First-principles data

Crystal & Symmetry & System & Theory & Remark & Surface energy [J/m2] \\
\hline
Ag2 As1 S4 Tl1(001) slab & I222, No. 23 & t_film = 12.1 Å & HISS & doubtful: it includes the strain energy of another functional's geometry & 0.14 \\
Ca6 Ga1 Zn1(100) slab & I4/mmm, No. 139 & t_film = 13.1 Å & DFT-LDA & doubtful: it includes the strain energy of another functional's geometry & 0.65 \\
As2 Bi1 Y3(10-10) slab & P-3m1, No. 164 & t_film = 7.2 Å & WC & doubtful: it includes the strain energy of another functional's geometry & 1.60 \\
LaIr2Ga2 & P4/nmm & (100) surface, 8.5 Å film & optB86b-vdW & doubtful: it includes the strain energy of another functional's geometry & 1.58 \\